Simulation summary

| Compound | Symmetry | Case | Functional | Remark | Surface energy relative to the bulk and H2 molecules [J/m²] |
|---|---|---|---|---|---|
| SiGe(100) | Pnnm | 11.1 Å film, hydrogen-capped | HSE | doubtful: the cell's symmetry or starting geometry may have kept it from a lower structure | 0.506 |
| Sn2SiGe3 | I-4m2 | (100) surface, 8.4 Å film, hydrogen-capped | GGA-PBEsol | - | 0.326 |